{"compound": "Si₂H₆* → 2 SiH₃* on O-precovered Mo(110) (8.0 O/nm²)", "system": "surface cell area 1.12 nm²", "method": "RPBE//rev-vdW-DF2", "remark": "not checked against measurements; the layer rearranges into a higher form than its reference, and a lower one may exist; an adsorbate has partly split; an adsorbed state may be short-lived; it may split as it lands", "reaction energy at infinite separation of the adsorbed species [eV]": -0.44}
{"compound": "Si (silicon)", "system": "C_Si-Fᵢ associate, charge 0, spin 1/2, about Cs symmetry, nucleus: Si with 4 Si at 2.35 to 2.39 Å, 5.14 Å from the atom with the most spin", "method": "r2SCAN on HSE06 geometries", "remark": "this charge is never the stable one; probably depends on the cell's size; the isotropic part lacks core polarization", "²⁹Si isotropic hyperfine coupling constant [MHz]": -48.4, "²⁹Si anisotropic HFCC A_aniso (A∥ = A_iso + 2A_aniso) [MHz]": -1.77}
{"compound": "bare (0001) β-Si₃N₄", "system": "Cl atom (in BCl2; bonded to B, and to Si of the surface) of reacted BCl3 (split into BCl2 (on N and Si) and Cl (on Si)), surface coverage 0.67 nm⁻²", "method": "PBEsol ΔSCF on r2SCAN+rVV10 geometries", "remark": "not checked against measurements; the surface is metastable, as it has a lower form; other products may be lower", "ΔBE(Cl 2p3/2) vs. Cl bonded to B in BCl₃(g) [eV]": -0.04}
{"compound": "NiSi (nickel monosilicide)", "space_group": "Pnma, No. 62", "system": "magnesium diffusing by the vacancy mechanism, Si sublattice, paired with V_Si, lattice parameters b < a < c", "method": "optB86b-vdW on r2SCAN geometries", "remark": "not checked against measurements", "Eb(solute–vacancy), with Eb > 0 for attraction [eV]": 0.00}
{"compound": "monoclinic zirconium dioxide", "space_group": "P2₁/c, No. 14", "system": "C_Zr defect, zero net charge, vacancy-interstitial-type complex with carbon off-center, concentration 1x10^20 cm^-3", "method": "r2SCAN + T-matrix and Boltzmann transport", "remark": "this method missed its lab check; the host's anharmonic force constants fit less well than usual", "average defect scattering rate of 1.5 THz phonons from mass contrast alone [ns⁻¹]": 0.34, "average defect scattering rate of 2 THz phonons from mass contrast alone [ns⁻¹]": 1.0, "average defect scattering rate of 3 THz phonons from mass contrast alone [ns⁻¹]": 5.3, "average defect scattering rate of 4 THz phonons from mass contrast alone [ns⁻¹]": 15, "average defect scattering rate of 6 THz phonons from mass contrast alone [ns⁻¹]": 65, "average defect scattering rate of 8 THz phonons from mass contrast alone [ns⁻¹]": 59}
{"compound": "Si0.5Ge0.5(100), with OH on each dimer's Si and H on its Ge, on alternate sides of the row, after replacing 0.8 OH per nm² by F", "system": "1.23 nm² cell", "method": "rev-vdW-DF2//r2SCAN+rVV10", "remark": "one random arrangement of the alloy; r2SCAN+rVV10 missed its lab check on level shifts", "ΔV_vac relative to the unmodified surface, referenced to the bulk-like potential in the slab interior [eV]": 0.21}
{"compound": "single Cl-for-Ti substitution 4.2 Å under the Al-terminated (110) face of γ-phase TiAl", "system": "indices given with respect to the four-atom unit cell", "method": "rev-vdW-DF2", "vertical position of Cl above the clean surface's outermost atoms [angstrom]": -4.18, "off-site relaxation distance of chlorine [angstrom]": 0.02, "shortest d(Cl–Ti) [angstrom]": 2.52, "shortest d(Cl–Al) [angstrom]": 2.93, "QTAIM charge of Cl [e]": -0.97, "largest shift in a host atom's position [angstrom]": 0.32}
{"compound": "polar orthorhombic (Pca21) ZrO₂ with Mg on 9.38% of the cation sites and compensating vacancies on 4.69% of the O sites", "system": "stress-free, Zr₂₉Mg₃O₆₁ SQS supercell, one configuration", "method": "HSE06", "remark": "not checked against measurements; a more distorted form of the stress-free polar phase is lower", "average high-frequency dielectric constant ε∞": 4.47}
{"compound": "HfZrO4", "space_group": "Pc", "system": "F on O's site next to F on O's site, an ordered alloy, in its lowest form at each charge", "method": "DD-r2SCAN", "remark": "not checked against measurements", "lowest eigenvalue of the elastic dipole tensor in charge state -2, with the Fermi level at the VBM (positive for lattice expansion) [eV]": -4.1, "middle of the three eigenvalues of the elastic dipole P, charge state q = -2, Fermi level pinned at the VBM, P > 0 for expansion [eV]": 9.2, "largest principal elastic dipole component, q = -2, Fermi level referenced to and set at the VBM (positive sign for lattice dilation) [eV]": 19.0}
{"compound": "P_Sn point defect in suspended monolayer 1T-SnS₂", "method": "r2SCAN+rVV10", "remark": "such values missed their lab check", "transition level ε(1+/2+) measured from the VBM [eV]": -0.80, "transition level ε(1+/2+) measured down from the CBM [eV]": 2.75, "(+2/+1) transition level referenced to vacuum [eV]": -7.91, "transition level ε(0/1+) measured from the VBM [eV]": 1.00, "transition level ε(0/1+) measured down from the CBM [eV]": 0.95, "(+1/0) transition level referenced to vacuum [eV]": -6.11}
{"compound": "decomposition of surface-bound Al(CH₃)Cl to surface-bound Al(CH₃) and chlorine adatom on Rh(211)", "method": "optB88-vdW//rev-vdW-DF2", "remark": "this method puts whole depositions too far uphill", "reaction energy at infinite separation of the adsorbed species [eV]": -0.53}
{"compound": "OH-terminated wz-CoO(0001), 5.7 bridge-bonded OH per nm², a model for cobalt's native oxide", "system": "reaction MoCl5 → MoCl4* + Cl* at a full inhibitor layer of acetylacetone (enol) (bound by Hacac + OH* → C5H7O2* + H2O; 2.8 per nm²), A = 1.40 nm², P = 10 Pa", "method": "transition-state theory on r2SCAN+rVV10", "remark": "not checked against measurements; a higher saddle may lie on the way; from a constrained structure, not a true saddle; its electronic state is in doubt; other bonds change too; the product can fall back, so it assumes a further step that takes 1 s; with estimated vibrations", "log10 of the net rate per site in s⁻¹ at 250 °C, ignoring competing reactions": -2.1, "log10 of the net rate per site in s⁻¹ at 400 °C, ignoring competing reactions": -1.5, "log10 of the net rate per site in s⁻¹ at 550 °C, ignoring competing reactions": -1.2}
{"compound": "interstitial O in amorphous InGaZnO4 of low density (4.75 g/cm³)", "system": "at a site where it rests at charge 0 as a peroxide ion, with O bonded to Ga at 1.90 Å, Ga at 1.95 Å, and O bonded to Zn at 2.07 Å, In at 2.33 Å", "method": "r²SCAN", "remark": "a learned potential made the glass; not checked against measurements, and a related check on crystals missed; a single hole may be bound too weakly; one site in one model", "transition level ε(1−/0) measured down from the CBM [eV]": 0.82, "transition level ε(2−/1−) measured down from the CBM [eV]": 0.92, "transition level ε(1−/0) measured from the VBM [eV]": 0.78, "transition level ε(2−/1−) measured from the VBM [eV]": 0.68}
{"compound": "α-quartz SiO2", "space_group": "P3221", "system": "P on Si's site next to a vacancy of O, in its lowest form at each charge", "method": "r²SCAN", "remark": "the supercell may bias an open shell's anisotropy; not checked against measurements", "formation energy sensitivity to equibiaxial tensile strain in the (001) plane for the defect with charge 0, ∂E_form/∂ε [meV/%]": 57, "strain sensitivity of the defect formation energy under [100] uniaxial tensile stress, signed minimum over orientations (q = 0) [meV/%]": 14, "dE_f/dε for uniaxial stress ∥ [100] (ε > 0 in tension, q = 0, max. over orientations) [meV/%]": 39}
{"compound": "wurtzite GaN", "space_group": "P63mc", "system": "Al on Ga's site next to a vacancy of Ga, charge -1, spin 1, about C1 symmetry, nucleus: Ga with 4 N at 1.92 to 1.96 Å, 1.92 Å from the atom with the most spin, the highest in isotropic coupling's size of 3 such", "method": "r2SCAN on HSE06 geometries", "⁶⁹Ga quadrupole coupling constant [MHz]": 11.1, "Voronoi spin population of the atom [electrons]": -0.006}
{"compound": "aqueous-phase conversion of [NbOF₄(H₂O)]⁻ to [NbF₅(OH)]⁻ by HF with release of H₂O", "method": "r2SCAN-D4/SMD//B3LYP-D4 with 12 explicit outer waters", "remark": "not checked against measurements, and ωB97M-V/SMD's mean absolute error on binding constants is 1.8 log units", "log K at 25 °C": -0.8}
{"compound": "NH₂/Ru(0001) with 1.3 EtCp nm⁻² preadsorbed", "system": "surface cell area 1.59 nm²", "method": "rev-vdW-DF2", "remark": "this method missed its lab check on clean surfaces", "formation energy w.r.t. NH₃(g) + H₂(g) [eV]": -0.63}
{"compound": "clean Si0.25Ge0.75(001)-2×1", "system": "band of the bend of SiH bonded to two Ge and Si (2 modes per cell) at the reacting site after the step Si2H6(g) → Si2H5* + H* (at the two atoms of one dimer (bare Si and bare Si)), cell area 2.5 nm²", "method": "r2SCAN+rVV10", "remark": "not checked against measurements; this method's intensities are noisy on Si and Ge, and weak ones by twofold or more; the product may have lower forms", "IIR per cell (E ⊥ surface) [km/mol]": 0.3}
{"compound": "non-crystalline In–Ga–Zn oxide with [In]:[Ga]:[Zn] = 1:3:2", "system": "Ga atom (bonded to 4 O; 3.80 Å from the defect) at interstitial H (charge +1; as a hydroxyl; nearest metals Zn at 2.4 Å, In at 2.4 Å, Zn at 2.5 Å, Zn at 2.7 Å and Zn at 2.7 Å)", "method": "r²SCAN", "remark": "such values missed their lab check; a learned potential made the glass", "⁷¹Ga quadrupole coupling C_Q (eQV_zz/h) [MHz]": 5.9, "ηQ": 0.54}
{"compound": "GaAs (gallium(III) arsenide)", "system": "O_As-v_Ga associate, charge -1, spin 1/2, about Cs symmetry, nucleus: As with 3 Ga at 2.43 to 2.47 Å, with the most spin, mean of 2 alike", "method": "r2SCAN on HSE06 geometries", "⁷⁵As nuclear quadrupole coupling constant [MHz]": 42.8, "Voronoi spin population of the atom [electrons]": 0.242}
{"compound": "amorphous In-Zn-O with In:Zn = 1:2", "system": "Zn atom (bonded to 4 O; 3.31 Å from the defect) at an O vacancy (charge 0; the missing O was bonded to 1 In and 3 Zn; nearest metals In at 1.9 Å, Zn at 2.0 Å, Zn at 2.5 Å, Zn at 2.6 Å and Zn at 3.3 Å)", "method": "HSE06 on r2SCAN geometries", "remark": "such values missed their lab check; a learned potential made the glass; the structure isn't a minimum in HSE06; includes a lasting rearrangement of the glass", "⁶⁷Zn quadrupole coupling C_Q (eQV_zz/h) [MHz]": -17.0}
{"compound": "bare W(110)", "system": "reaction C2H5S* → C2H4 + SH* at a full inhibitor layer of diethyl sulfide (bound by Et2S → C2H5S* + C2H5*; 2.7 per nm²), 1.48 nm² cell", "method": "rev-vdW-DF2//r2SCAN+rVV10", "remark": "r2SCAN+rVV10 missed its lab check on layers' densities and losses", "reaction energy to the separated products [eV]": 1.60}
{"compound": "tetragonal polymorph of ZrO₂ (P42/nmc) with 6.25% of its cation sites taken by In and 6.25% by Nb", "system": "stress-free, Zr₂₈In₂Nb₂O₆₄ SQS supercell, one configuration", "method": "PBEsol", "remark": "not checked against measurements", "average high-frequency dielectric constant ε∞": 5.62}
{"compound": "loss of one Cl atom from adsorbed Al(CH₃)₂ClF to the surface, forming Al(CH₃)₂F* and Cl*, on Al-terminated RuAl(100)", "method": "optB88-vdW//rev-vdW-DF2", "remark": "the same calculation in rev-vdW-DF2 missed its lab check", "reaction barrier measured from the adsorbed reactant [eV]": 0.17}